Simulation summary

CaMnCl6 (C2), sheet, 2 layers by DFT (r2SCAN) -> ionization potential 8.14 eV
bandylite (H₄CuBO₄Cl) by WC -> largest atomic spin magnetic moment 0.673 μ_B
Rh₂Si (rhodium silicide) (No. 62), (100) surface plane, 10.7 Å slab by DFT (r2SCAN) -> surface energy per unit area 2.34 J m-2
PbClI (No. 129), (100) surface plane, 11.8 Å slab by hybrid DFT (HSE06) -> theoretical E_gap 3.27 eV
Fe3Si (Fm-3m), Sb substituting for Si, 1 in 8 by PBEsol+DMFT -> largest paramagnetic-state d-shell local moment at long times 2.330 μ_B, largest equal-time local magnetic moment of any d shell 2.594 μ_B
SrPdSi₃ (strontium palladium silicide) (No. 107) by DFT (r2SCAN) -> density of electronic states g(E) within roughly 0.2 eV on either side of the Fermi level 0.317 states/eV per atom
intermetallic Ba₂SrPd (No. 71), (010) surface plane, 9.1 Å slab by hybrid DFT (HSE06) -> theoretical E_gap 0.00 eV
La₂Ni₂GeSi (No. 99), As substitutional on Si, 1 out of 4 by BEEF-vdW -> energy of substitution -0.66 eV